formula, symmetry, system, theory, remark, result
FeLa3C3, "Cmcm, no. 63", "(010) slab, 10.6 Å thin film", HSE06, -, "near-Fermi-level density of states (DOS, window half-width ≈ 0.2 eV) 0.259 states/eV per atom; degree of spin polarisation around EF 21.10 %; maximum spin magnetic moment on a single atom 1.974 μ_B"
CuIr4RuW2, "P3m1, no. 156", -, PBEsol, -, "near-Fermi-level density of states (DOS, window half-width ≈ 0.2 eV) 0.734 states/eV per atom; GH 159.7 GPa; isotropic Young's modulus in the Voigt–Reuss–Hill (VRH) scheme 411.1 GPa; c11 577.3 GPa; c12 215.3 GPa; c13 188.0 GPa"
Pt2V3Nb3, "R32, no. 155", "(10-10) slab, 10.1 Å thin film", N12, -, "near-Fermi-level density of states (DOS, window half-width ≈ 0.2 eV) 1.393 states/eV per atom"
Zr2Pt2Ga, C2/c, "(100) surface, 8.8 Å film", HSE06, -, "near-Fermi-level density of states (DOS, window half-width ≈ 0.2 eV) 0.454 states/eV per atom"
SrPdP, I41md, -, PBEsol, -, "near-Fermi-level density of states (DOS, window half-width ≈ 0.2 eV) 0.430 states/eV per atom; GH 37.47 GPa; isotropic Young's modulus in the Voigt–Reuss–Hill (VRH) scheme 98.12 GPa; c11 119.8 GPa; c12 55.45 GPa; c13 67.61 GPa"
D022 Ni3Ta, -, -, vdW-DF2, -, "near-Fermi-level density of states (DOS, window half-width ≈ 0.2 eV) 0.361 states/eV per atom; ⟨vF⟩ 4.561 10⁵ m/s"
RhSrF6, "R-3m, no. 166", -, r2SCAN+D3(BJ), "doubtful: the run may have ended in a false, metastable or unconverged electronic or spin state", "near-Fermi-level density of states (DOS, window half-width ≈ 0.2 eV) 0.633 states/eV per atom; degree of spin polarisation around EF -99.99 %"
Ag2Zn8Ga, C2/m, "(001) surface, 12.7 Å film", HISS, -, "near-Fermi-level density of states (DOS, window half-width ≈ 0.2 eV) 0.224 states/eV per atom"
Sn2Al3RhSc3, "P-62m, no. 189", -, r2SCAN+D3(BJ)+SOC, doubtful, "near-Fermi-level density of states (DOS, window half-width ≈ 0.2 eV) 0.289 states/eV per atom"
Rh3Mn2Ge, -, "thin (010)-oriented layer, about 13 Å thick, orientation given in the ordered crystal's axes, with iron in place of the outermost manganese", HSE06, -, "near-Fermi-level density of states (DOS, window half-width ≈ 0.2 eV) 0.200 states/eV per atom; degree of spin polarisation around EF 25.41 %; maximum spin magnetic moment on a single atom 4.186 μ_B"
Pd3NbZr4, -, "thin (110)-oriented layer, ca. 7 Å thick, outermost palladium exchanged for nickel", r2SCAN, -, "near-Fermi-level density of states (DOS, window half-width ≈ 0.2 eV) 1.360 states/eV per atom"
PdPtMg3, "Cmcm, no. 63", "(010) slab, 15.9 Å thin film", optPBE-vdW, -, "near-Fermi-level density of states (DOS, window half-width ≈ 0.2 eV) 0.371 states/eV per atom"
Pt2ScLaGe2, "P-3m1, no. 164", "(11-20) slab, 8.7 Å thin film", BEEF-vdW, -, "near-Fermi-level density of states (DOS, window half-width ≈ 0.2 eV) 0.582 states/eV per atom"
Au3Mn, "P6_3/mmc, no. 194", "(0001) slab, 7.0 Å thin film", optPBE-vdW, not the ground state; doubtful, "near-Fermi-level density of states (DOS, window half-width ≈ 0.2 eV) 0.457 states/eV per atom; degree of spin polarisation around EF -32.93 %"
InAg2Ca, "P6_3/mmc, no. 194", "(10-10) slab, 8.2 Å thin film", r2SCAN, -, "near-Fermi-level density of states (DOS, window half-width ≈ 0.2 eV) 0.570 states/eV per atom"
SnCu2Sr, "R-3m, no. 166", -, r2SCAN-L, -, "near-Fermi-level density of states (DOS, window half-width ≈ 0.2 eV) 0.293 states/eV per atom; ⟨vF⟩ 7.244 10⁵ m/s"
Ca3Mg3In2Ga, P-62m, "(10-10) surface, 6.9 Å film", PBEsol, doubtful, "near-Fermi-level density of states (DOS, window half-width ≈ 0.2 eV) 0.851 states/eV per atom"
MgZn2-type Tc2Sc, -, "(10-10) slab, 4.5 Å thin film", r2SCAN+SOC, -, "near-Fermi-level density of states (DOS, window half-width ≈ 0.2 eV) 1.270 states/eV per atom"
Ta4CN, "C2/m, no. 12", "(010) slab, 4.6 Å thin film", HSE06, -, "near-Fermi-level density of states (DOS, window half-width ≈ 0.2 eV) 0.430 states/eV per atom"
Mg2Au3Bi, P4/mmm, "(101) surface, 15.8 Å film", OFR2, -, "near-Fermi-level density of states (DOS, window half-width ≈ 0.2 eV) 0.391 states/eV per atom"
MnBa3Sb2O6, "P-3m1, no. 164", "(10-10) slab, 5.0 Å thin film", r2SCAN, -, "near-Fermi-level density of states (DOS, window half-width ≈ 0.2 eV) 0.303 states/eV per atom; degree of spin polarisation around EF 93.21 %; maximum spin magnetic moment on a single atom 3.318 μ_B"
ScHfN, P3m1, "(11-20) surface, 4.8 Å film", PBEsol, -, "near-Fermi-level density of states (DOS, window half-width ≈ 0.2 eV) 1.162 states/eV per atom"
Pd3Ag, Pm-3m, "(111) surface, 4.5 Å film", PBEsol, doubtful, "near-Fermi-level density of states (DOS, window half-width ≈ 0.2 eV) 1.461 states/eV per atom"
Ru2MoNb3, -, "thin (010)-oriented layer, approx. thickness: 13 Å, orientation: {110} (parent cubic basis), substitution: Ir for outermost Ru", BLYP, -, "near-Fermi-level density of states (DOS, window half-width ≈ 0.2 eV) 0.700 states/eV per atom"